DFT results

Formula; Symmetry; Case; Functional; Longitudinal (P-wave) modulus fed into AMSET [GPa]
cinnabar-type HgTe; -; temperature: 300, bands: hse06, carriers: electrons, doping: 19; strained cells' stresses (r2SCAN+rVV10); 43
TaAu3Te4; P-43m; temperature: 600, bands: hse06, carriers: holes, doping: 19; strained cells' stresses (r2SCAN+rVV10); 56
AgInSiTe4; I-4; temperature: 900, carriers: electrons, doping: 19; r2SCAN; 52
ordered Sn0.25Ge0.75O2; Cmmm; temperature: 300, carriers: electrons, doping: 19; r2SCAN; 411
B2O3; Cmcm; -; strained cells' stresses (r2SCAN); 107
Ag2HgSiTe4; I-4; temperature: 600, bands: hse06, carriers: electrons, doping: 19; strained cells' stresses (r2SCAN); 63
AgYTe2; R3m; temperature: 900, bands: hse06, carriers: holes, doping: 19; strained cells' stresses (r2SCAN); 65
MgHg3As16; P-1; temperature: 600, carriers: electrons, doping: 19; r2SCAN; 63
Al2In2GeTe4; C2; temperature: 600, bands: hse06, carriers: electrons, doping: 19; strained cells' stresses (r2SCAN+rVV10); 62
CuAg3Si2Te6; P-1; -; strained cells' stresses (r2SCAN+rVV10); 60
RhBiTe; P2_13; temperature: 600, bands: hse06, carriers: holes, doping: 19; strained cells' stresses (r2SCAN+rVV10); 190
YScTe2Se2; P21/c; temperature: 600, bands: hse06, carriers: electrons, doping: 19; strained cells' stresses (r2SCAN); 74